a polar Pca2_1 ZrO2(001) slab between the (110) faces of two iridium electrodes shorted together (8 cation planes thick, fcc Ir strained to fit the film, abrupt single-domain model, polarization counted from cubic fluorite, polarized from bottom to top, with one O moved from the film's outermost layer into the electrode at the top interface, one per 80 Å², neutral cell) was studied in r2SCAN+rVV10 (remark: not checked against measurements; an electrode reconstructed; the defect may be spread over several sites), where its distance from the vacancy to the nearest Zr atom after relaxation equals 1.80 Å, its distance from the vacancy to the nearest O atom after relaxation equals 2.17 Å, its distance from the vacancy to the nearest Ir atom after relaxation equals 1.65 Å and its relaxed distance from the displaced O to its nearest Ir neighbor equals 2.05 Å.